{"compound": "Nb3Ir2Se10", "space_group": "P-1", "method": "r²SCAN+rVV10", "ρλ along the worst axis [×10⁻¹⁶ Ω m²]": 449}
{"compound": "Tl2Te2Se3", "space_group": "C2/m", "method": "r²SCAN+rVV10", "unscreened intraband plasma energy [eV]": 4.09, "smallest principal Drude plasma energy ħω_p [eV]": 0.94, "energy of the lowest plasmon mode [eV]": 13.86, "solar absorptivity of the opaque material [%]": 58, "visible light transmittance of a 10 nm film [%]": 41, "energy width ΔE of the hyperbolic window [eV]": 0.86}
{"compound": "CaIrZnGa", "space_group": "Cmc21", "method": "r2SCAN meta-GGA", "ratio of absorption cross-section to particle volume for a small sphere suspended in water at wavelengths of 400 to 700 nm [μm²/μm³]": 19, "ratio of absorption cross-section to particle volume for a small sphere suspended in water at wavelengths of 700 to 1350 nm [μm²/μm³]": 5.7}
{"compound": "ZrNbZn4", "space_group": "F-43m", "method": "r2SCAN meta-GGA", "unscreened intraband plasma energy [eV]": 2.51, "energy of the lowest plasmon mode [eV]": 15.08, "solar absorptivity of the opaque material [%]": 44, "visible light transmittance of a 10 nm film [%]": 24, "mean imaginary part of the interband dielectric function from 800 to 2500 nm": 41}
{"compound": "BaGd2Te4", "space_group": "Pnma", "method": "r²SCAN+rVV10", "stiffness matrix element C11 [GPa]": 64.8, "stiffness matrix element C12 [GPa]": 26.0, "stiffness matrix element C13 [GPa]": 27.6, "stiffness matrix element C22 [GPa]": 73.5, "stiffness matrix element C23 [GPa]": 32.7, "stiffness matrix element C33 [GPa]": 74.2}
{"compound": "Tl3La2PuTe6", "space_group": "C2/m", "method": "r²SCAN+rVV10", "mean Tl Bader volume [Å3]": 32.8, "mean La Bader volume [Å3]": 23.8, "mean Pu Bader volume [Å3]": 23.7, "mean Te Bader volume [Å3]": 45.2}
{"compound": "HfTi2Ni2Pd2As4", "space_group": "Pm", "method": "r2SCAN meta-GGA", "atomic volume [Å3/atom]": 16.1}
{"compound": "Pd5PtCu4", "space_group": "P4/mmm", "method": "r2SCAN meta-GGA", "mean Pd Bader volume [Å3]": 15.2, "mean Pt Bader volume [Å3]": 16.4, "mean Cu Bader volume [Å3]": 11.0}
{"compound": "CuMnPtS4", "space_group": "Imma", "method": "r2SCAN meta-GGA", "magnitude of the spin contribution to the manganese magnetic moment in the presence of SOC [Bohr magnetons]": 3.66}
{"compound": "Y2NiAl2", "space_group": "Immm", "method": "r2SCAN meta-GGA", "reflectivity (450 nm) [%]": 45, "reflectivity (550 nm) [%]": 52, "reflectivity (633 nm) [%]": 51, "reflectivity (650 nm) [%]": 51}
{"compound": "Zr5Mn4Rh", "space_group": "P4/mmm", "method": "r2SCAN meta-GGA", "shear modulus [GPa]": 32.9, "Young's modulus E [GPa]": 88.2, "Poisson's ratio": 0.34, "ρ_calc [g/cm³]": 6.93, "bulk modulus −V(∂P/∂V) [GPa]": 90.6, "A^U": 0.91}
{"compound": "C18H4Cl4N4S4", "space_group": "P-1", "method": "HSE06 hybrid DFT", "calculated E_gap [eV]": 1.83}
{"compound": "Ca2Au3P", "space_group": "Pmm2", "method": "r2SCAN meta-GGA", "calculated band gap with SOC [eV]": 0.00}
{"compound": "SrFePdP", "space_group": "P4/nmm", "method": "r2SCAN meta-GGA", "plasma frequency [eV]": 3.44, "v_F,rms [×10⁵ m/s]": 4.87, "ρλ [×10⁻¹⁶ Ω m²]": 25.7, "lowest Drude plasma frequency [eV]": 1.27, "largest principal plasma frequency [eV]": 4.12, "ρλ product along the best axis [×10⁻¹⁶ Ω m²]": 18.8}
{"compound": "Ti3CoN", "space_group": "Cmcm", "method": "r2SCAN meta-GGA", "interband contribution to ε_2 at 3 eV": 17, "interband contribution to ε_2 at 5 eV": 8.7}
{"compound": "KCu6Cl12", "space_group": "R-3", "method": "r2SCAN meta-GGA", "mean local plus induced spin moment per Cu atom [Bohr magnetons]": 0.83}
{"compound": "ordered FrBr0.8Cl0.2", "space_group": "Immm", "method": "r²SCAN+rVV10", "CBM effective mass [mₑ]": 0.34}
{"compound": "K3NpO4(OH)2·2H2O", "space_group": "P21/c", "method": "r2SCAN meta-GGA", "conduction-band density-of-states effective mass [mₑ]": 48, "effective density of states in the conduction band at 300 K [cm⁻³]": 8.3e+21, "energy offset of the second conduction band from the first [eV]": 0.00, "hole effective mass [mₑ]": 6.2, "m_dh* [mₑ]": 5.3, "valence band effective density of states N_v at 300 K [cm⁻³]": 3e+20}
{"compound": "MgNbPd2", "space_group": "P4/mmm", "method": "r2SCAN meta-GGA", "average QTAIM charge of Mg [e]": 1.56, "average QTAIM charge of Nb [e]": 1.00, "average QTAIM charge of Pd [e]": -1.28}
{"compound": "LaRh2Si2", "space_group": "I4/mmm", "method": "r2SCAN meta-GGA", "electric field gradient V_zz at Si [×10²¹ V/m²]": 2.08, "(V_xx − V_yy)/V_zz at the Si site": 0.00}
{"compound": "Mg2TaWO6", "space_group": "R3", "method": "r²SCAN+U", "antiferromagnetic ordering temperature [K]": 17, "magnetic transition temperature from mean-field theory (MFT) [K]": 21, "θ_CW [K]": -24, "magnon band width [meV]": 3.8, "highest magnon speed [km s⁻¹]": 2.7, "spin-wave velocity along the slowest direction [km s⁻¹]": 1.6}
{"compound": "Mg8PdIn2", "space_group": "I4/mmm", "method": "r2SCAN meta-GGA", "atomic volume [Å3/atom]": 21.5}
{"compound": "La4NBrCl4", "space_group": "C2/m", "method": "r²SCAN+rVV10", "electric field gradient V_zz at N [×10²¹ V/m²]": -1.13, "(V_xx − V_yy)/V_zz at the N site": 0.97, "magnitude of the N quadrupole coupling constant [MHz]": 0.560, "highest pure quadrupole resonance frequency of nitrogen [MHz]": 0.556, "electric field gradient V_zz at Br [×10²¹ V/m²]": -11.4, "(V_xx − V_yy)/V_zz at the Br site": 0.67}
{"compound": "CaLaAuSi3", "space_group": "Fmmm", "method": "r2SCAN meta-GGA", "λ_dip (reflectance) [nm]": 650, "minimum reflectance of the dip [%]": 42}